Simulation summary

Compound, Symmetry, System, Functional, γ_surf [J m⁻²]
monoclinic In1 La8 Mg2 (001) surface, "C2/m, no. 12", d_slab = 22.8 Å, r²SCAN, 0.9
cubic Au1 Ba2 P1 (110) surface, "Fm-3m, no. 225", d_slab = 16.5 Å, GGA-PBEsol, 0.6